r2SCAN meta-GGA gives WCrAl10 (#149) an electronic DOS in a window of about ±0.4 eV centered on the Fermi energy of 0.222 states/eV per atom. DFT-LDA gives Ti2Ni2GeSi (#11) (remark: doubtful: the average over energy may be far from the value at the Fermi level itself, and can even change the other way) an electronic DOS in a window of about ±0.4 eV centered on the Fermi energy of 0.558 states/eV per atom. WC predicts that HfTi3Si4 (#11) ((001) plane strained biaxially by +3%, remaining dimensions unchanged) has an electronic DOS in a window of about ±0.4 eV centered on the Fermi energy of 0.451 states/eV per atom. AM05 gives Mn3GaN (P4/mmm) (on the lattice of Mn3NiN) (remark: doubtful: the cells may be in different spin or electronic states, so their differences needn't come from the stated change) an electronic DOS in a window of about ±0.4 eV centered on the Fermi energy of 0.959 states/eV per atom and a largest atomic spin magnetic moment of 1.673 Bohr magnetons. Measurements on unstrained Mn3GaN (cubic, Pm-3m) find an ordered moment of 2.34 μB (for Mn, 4.2 K). DFT-LDA gives HfTaMoC3 (#164) (under 15 GPa pressure) an electronic DOS in a window of about ±0.4 eV centered on the Fermi energy of 0.338 states/eV per atom. DFT (PBE) gives Ge7C (#156) (strained +1.5% in shear between [0001] and [1-100]) (remark: doubtful) an electronic DOS in a window of about ±0.4 eV centered on the Fermi energy of 0.120 states/eV per atom. DFT (PBE) gives Hf4ZrW3C8 (Cm) (-2.4% biaxial strain in the (001) plane) an electronic DOS in a window of about ±0.4 eV centered on the Fermi energy of 0.260 states/eV per atom. DFT (PBE) gives PbSi5C3Ge3 (P3m1) an electronic DOS in a window of about ±0.4 eV centered on the Fermi energy of 0.280 states/eV per atom. DFT (PBEsol) predicts that ZrTi3Si4 (#11) has an electronic DOS in a window of about ±0.4 eV centered on the Fermi energy of 0.388 states/eV per atom. r2SCAN meta-GGA predicts that tetragonal Ta5Si3 (-1.6% (001) biaxial strain) has an electronic DOS in a window of about ±0.4 eV centered on the Fermi energy of 0.352 states/eV per atom, a ΔE vs. the undeformed cell of 11.82 meV per atom and an average in-plane stress (tensile positive) of -7.545 GPa. GFN1-xTB (tight binding) gives TiMo2PtS8 (P3m1) (+2% biaxial strain in the (0001) plane) (remark: doubtful: it relaxed to a cell whose proportions differ from the given one's by over 8%) an electronic DOS in a window of about ±0.4 eV centered on the Fermi energy of 0.511 states/eV per atom, a ΔE vs. the undeformed cell of 5.844 meV per atom and an average in-plane stress (tensile positive) of 2.663 GPa. DFT (PBEsol) predicts that Fe3Pt4Ni5 (#38) (remark: doubtful: the average over energy may be far from the value at the Fermi level itself, and can even change the other way) has an electronic DOS in a window of about ±0.4 eV centered on the Fermi energy of 0.948 states/eV per atom. r2SCAN+D3(BJ) predicts that NbMo3S7Se (#6) (-3% (001) biaxial strain) has an electronic DOS in a window of about ±0.4 eV centered on the Fermi energy of 0.307 states/eV per atom, a ΔE vs. the undeformed cell of 30.31 meV per atom and an average in-plane stress (tensile positive) of -8.877 GPa. DFT (PBEsol) gives ZrCo6Ge3Si3 (P-6m2) (+2.4% biaxial strain in the (0001) plane) (remark: doubtful: the average over energy may be far from the value at the Fermi level itself, and can even change the other way) an electronic DOS in a window of about ±0.4 eV centered on the Fermi energy of 0.701 states/eV per atom. DFT-LDA gives WZrS3Se (#156) an electronic DOS in a window of about ±0.4 eV centered on the Fermi energy of 0.270 states/eV per atom. DFT (PBEsol) gives δ-MoN (#186) (uniaxial strain ε = +2.4% along [0001]) an electronic DOS in a window of about ±0.4 eV centered on the Fermi energy of 0.432 states/eV per atom, a ΔE vs. the undeformed cell of 10.88 meV per atom and a uniaxial stress (tension positive) of 15.28 GPa.